Simulation summary

Calculations on the oxidative addition Ru(CH2CHCHCH2)(CO)2(g) + CH4(g) → RuH(CH2CHCHCH2)(CH3)(CO)2(g) with ωB97X-D3(BJ) (remark: a species has a lower, rearranged form; the path may end in a higher isomer of the product) yield a Hirshfeld atomic charge q(Ru) in the product of 0.33 e.
Calculations on the gas-phase reaction Ru(acac)2(CO) + C6H5OH → RuH(OC6H5)(acac)2(CO) (second reactant: a molecular model of a phenolic hydroxyl; surface modeled: an oxidised carbon mask, or a resist; acac: acetylacetonate) with ωB97X-D3(BJ) (remark: a species has a lower, rearranged form; the path may end in a higher isomer of the product; a species is a high-lying triplet, not what would really form) yield a Hirshfeld atomic charge q(Ru) in the product of 0.47 e.
With ωB97X-D3(BJ), we obtain for the gas-phase oxidative addition Ru(acac)2(CO) + CH3OH → RuH(CH3O)(acac)2(CO) (acac: acetylacetonate) (remark: a species has a lower, rearranged form) a Hirshfeld atomic charge q(Ru) in the product of 0.56 e.